[DFT (r2SCAN)] Sn₄CuCo (P4/mmm, tetragonal), Fe_Cu, substitution level 1/4: a = 4.409 Å, c-axis lattice parameter = 6.225 Å, average distance from the dopant site to its 8 nearest neighbors = 2.661 Å, per-atom volume change ΔV/V_0 = -1.895 %
[DFT (LDA)] In₂CuAsSe₂ (I4̄m2, tetragonal), (100)-oriented surface, 8.4 Å thick (remark: doubtful: it includes the strain energy of another functional's geometry): E_surf = 0.56 J m-2
[DFT-PBEsol] Zn₁₁Ba₃ (Immm, orthorhombic): K_0 = 46 GPa
[DFT-PBEsol] IrLaAs₂ (R3̄m, rhombohedral), (112̄0)-oriented surface, 10.2 Å thick: E_vac − E_F = 3.83 eV